An O atom (of a hydroxyl; neighbours Ga at 2.03 Å (which has 5 O), In at 2.08 Å (4 O); H at 0.981 Å; 0.98 Å from the defect) at interstitial H (charge +1; as a hydroxyl; nearest metals Ga at 2.4 Å, In at 2.7 Å, Ga at 2.8 Å, Zn at 2.9 Å and In at 3.5 Å) in InGaZnO4 (amorphous, low density, 5.53 g/cm³) was studied in LAK with a full core hole on r2SCAN geometries (remark: such values missed their lab check; a learned potential made the glass), where its defect-induced shift of the same atom's O K-edge onset equals 1.86 eV and its shift of the intensity-weighted mean energy of the O K-edge absorption vs. the same atom with the defect absent equals 0.99 eV.

Within r2SCAN with a full core hole, an O atom (neighbours Ga at 1.80 Å (which has 4 O), Ga at 1.82 Å (4 O), In at 2.20 Å (6 O); 2.54 Å from the defect) at an O vacancy (charge +2; the missing O was bonded to 1 In and 2 Ga; nearest metals Ga at 2.6 Å, In at 2.7 Å, In at 2.9 Å, Ga at 2.9 Å and Ga at 3.5 Å) in amorphous indium-gallium oxide (2:1 In:Ga) (remark: such values missed their lab check; a learned potential made the glass; includes a lasting rearrangement of the glass) is found to have a defect-induced shift of the same atom's O K-edge onset of -0.56 eV and a shift of the intensity-weighted mean energy of the O K-edge absorption vs. the same atom with the defect absent of 0.04 eV.